{"compound": "amorphous gallium zinc oxide with an atomic Ga:Zn ratio of 2:1", "system": "O atom (bonded to 2 Ga and 1 Zn; 3.05 Å from the defect) at an O vacancy (charge 0; the missing O was bonded to 2 Ga and 1 Zn; nearest metals Ga at 1.5 Å, Ga at 1.6 Å, Zn at 1.6 Å, Zn at 3.7 Å and Ga at 3.8 Å)", "method": "HSE06 on r2SCAN geometries", "remark": "such values missed their lab check; a learned potential made the glass", "¹⁷O quadrupolar coupling constant C_Q [MHz]": -4.48}
{"compound": "α-quartz SiO2", "space_group": "P3221", "system": "Mg on Si's site next to P on Si's site, net spin 1 μB at charge 0 and 0 μB at charge -1", "method": "DD-r2SCAN", "remark": "such values missed their lab check", "photon energy of vertical emission on electron capture at charge 0, if radiative [eV]": 4.82, "vertical optical ionization energy, electron to the conduction band, initial charge state -1 [eV]": 8.07, "E_em for hole capture at q = -1 (vertical, if radiative) [eV]": 2.51, "vertical valence-band-to-defect transition energy, initial charge 0 [eV]": 5.76}
{"compound": "bare Ru(0001) surface", "system": "surface Ru atom (bonded to H and 9 Ru, and to C of the adsorbate; level with the adsorbate-free surface's top heavy atom; one of 2 alike) beside intact adsorbed NiCp2, coverage = 0.99/nm2", "method": "r2SCAN ΔSCF on r2SCAN+rVV10 geometries", "remark": "its lab check passed, but had no case like this; partly dissociated, with a bond stretched by over 18%", "Ru 3d5/2 core-level binding energy relative to E_F (calibrated against one experimental peak) [eV]": 279.72, "binding energy offset of the ruthenium 3d5/2 photoemission peak from the substrate's own peak [eV]": -0.28, "initial-state contribution to the substrate-referenced ruthenium 3d5/2 binding-energy shift [eV]": -0.24, "Ru 3d5/2 final-state shift vs. the substrate line [eV]": -0.04}
{"compound": "a-InGaZnO4 model prepared by cooling at 3 K/ps", "system": "Ga atom (neighbours O at 1.84, 1.87 and 1.89 Å; H at 1.52 Å; nearest metal Zn at 2.97 Å; 1.52 Å from the defect) at an O vacancy with one H 3.7 Å away (charge -1; as H on metal; the missing O was bonded to 1 In, 1 Ga and 2 Zn; the metals nearest to the vacant site are Ga at 1.2 Å, Ga at 1.7 Å, Ga at 2.8 Å, Zn at 3.0 Å and In at 3.3 Å)", "method": "HSE06 on r2SCAN geometries", "remark": "such values missed their lab check; a learned potential made the glass; it may ionize in a larger cell; metals trap two of the electrons, and in HSE06 such forms are almost never as stable as charge +1", "gallium-71 quadrupolar coupling C_Q [MHz]": -29.0, "quadrupole asymmetry parameter η": 0.84}
{"compound": "initially clean β-Si3N4(10-10) surface after adsorption of 6.8 HBr molecules per nm²", "system": "cell area 1.32 nm²", "method": "HSE06//r2SCAN+rVV10", "remark": "a rebuilt layer, which a real surface needn't reach", "change in vacuum level on surface modification, aligned to the potential in the slab interior [eV]": -0.48}
{"compound": "clean c(4×4)β surface of AlAs(001)", "system": "reaction PH3(g) → PH2* + H* (dissociative adsorption) at the two atoms of one dimer (bare As and bare As), dimer in the middle of its block, 1.28 nm² surface cell", "method": "r2SCAN+rVV10", "remark": "this method missed its lab check on barriers", "E(TS) − E(adsorbed reactants) [eV]": 1.90, "E_TS relative to the separated reactants [eV]": 1.65, "largest energy rise from any state to any later state along the reaction coordinate [eV]": 1.90}
{"compound": "wurtzite ZnS doped with 16.7% Mg on the cation sites", "system": "zero external stress, random alloy modelled by one Zn40Mg8S48 SQS, no domain walls", "method": "DFT-PBEsol", "remark": "not checked against measurements", "piezoelectric tensor component e33 [C/m2]": 0.27, "piezoelectric tensor component e31 [C/m2]": -0.18, "piezoelectric tensor component e15 [C/m2]": -0.13, "substrate-clamped piezoelectric coefficient (e31,f) [C/m2]": -0.27}
{"compound": "clean InP(110) surface", "system": "intact adsorbed SiMe3Cl, coverage = 0.68/nm2", "method": "r2SCAN on r2SCAN+rVV10 geometries", "vacuum-level shift upon adsorption (vs. the adsorbate-free surface) [eV]": -0.76}
{"compound": "clean AlN(10-10) with adsorbed CHF3", "system": "adsorbed without dissociation, 1.08/nm²", "method": "rev-vdW-DF2//r2SCAN+rVV10", "remark": "not checked against measurements", "adsorption energy, defined as E(adsorbate/surface) − E(surface) − E(free adsorbate) [eV]": -0.61}
{"compound": "wurtzite GaN", "space_group": "P63mc", "system": "P–Mn complex (P_{N}–Mn_{Ga}), energetically preferred configuration in each charge state", "method": "DFT-r2SCAN", "remark": "not checked against measurements", "relaxation volume for q = +2, E_F at the VBM [Å^3]": 12.9, "defect relaxation volume in charge state +2 at E_F = E_CBM [Å^3]": 24.3, "dΔE_f/dε for (001) in-plane biaxial strain (positive in tension), q = +2, ε_F = 0 at the VBM [meV/%]": -315, "formation energy change per unit tensile strain under [100] uniaxial stress, q = +2, E_F at the valence band maximum [meV/%]": -106}
{"compound": "HfZrO4", "space_group": "Pc", "system": "Si on Hf's site next to a vacancy of O, on the O site with 2 Hf + 1 Zr neighbours at a mean 2.11 Å, net spin 1 μB at charge -1 and 0 μB at charge -2", "method": "DFT-r2SCAN", "remark": "it has rearranged away from the named sites; such energies were too low in their lab check", "vertical optical ionization energy, electron to the conduction band, initial charge state -2 [eV]": 1.37}
{"compound": "reaction Ni(CH3CH(CH2)NC(CH3)NCH(CH3)CH3)(iPr-amd)* → Ni(iPr-amd)* + CH3CH(CH2)NC(CH3)NCH(CH3)CH3* on Ni/Si-terminated NiSi(010) (axes b < a < c)", "system": "iPr-amd: N,N'-diisopropylacetamidinate", "method": "harmonic transition-state theory on optB88-vdW//rev-vdW-DF2", "remark": "the same calculation in rev-vdW-DF2 missed its lab check on barriers; no saddle, as the path falls straight to the products", "log10 of the site-normalized backward rate constant in s⁻¹ at unit coverages, 300 °C": -2.5}
{"compound": "amorphous indium zinc oxide with an atomic In:Zn ratio of 1:2", "system": "O atom (of a hydroxyl; neighbours In at 2.09 Å (which has 5 O), In at 2.17 Å (6 O); H at 0.980 Å; 0.98 Å from the defect) at interstitial H (charge +1; as a hydroxyl; nearest metals Zn at 2.3 Å, In at 2.6 Å, In at 2.8 Å, In at 2.9 Å and Zn at 3.2 Å), 1 eV line broadening, absolute energy scale set by the measured peak of ZnO", "method": "LAK with a full core hole on r2SCAN geometries", "remark": "not checked against measurements; a learned potential made the glass", "O K-edge XAS peak cross-section (1st of 2 peaks) [Mb]": 1.00, "σ_peak (O K-edge, 2nd of 2 peaks) [Mb]": 1.23}
{"compound": "reaction cyclo[CCCHCHCH]* → CCHCHCHC* on Al-terminated D023-ZrAl3(110)", "method": "RPBE//rev-vdW-DF2", "barrier height from the adsorbed reactant to the transition state [eV]": 0.95}
{"compound": "amorphous In-Zn oxide (In:Zn = 2:1)", "system": "O atom (bonded to 4 In; to 3 In and 1 Zn without the defect; 2.11 Å from the defect) at an O vacancy holding one H (charge -1; as H on metal; the missing O was bonded to 2 In and 2 Zn; nearest metals Zn at 2.1 Å, Zn at 2.2 Å, In at 2.5 Å, In at 2.5 Å and In at 3.2 Å)", "method": "LAK on r2SCAN geometries", "remark": "such values missed their lab check; a learned potential made the glass; the structure isn't a minimum in HSE06; it may ionize in a larger cell; metals trap two of the electrons, and in HSE06 such forms are almost never as stable as charge +1; includes a lasting rearrangement of the glass", "¹⁷O quadrupolar coupling constant C_Q [MHz]": 4.81}
{"compound": "wurtzite ZnO", "system": "Na–Cu complex (Na_{Zn}–Cu_{Zn}), charge -1, spin 1/2, about Cs symmetry, nucleus: Zn with 4 O at 1.92 to 1.98 Å, 3.2 Å from the atom with the most spin, mean of 2 alike", "method": "PBEsol on HSE06 geometries", "remark": "the isotropic part lacks core polarization", "isotropic hyperfine coupling constant of ⁶⁷Zn [MHz]": -4.92, "axial hyperfine parameter b(⁶⁷Zn) (where A∥ = a + 2b) [MHz]": -0.74}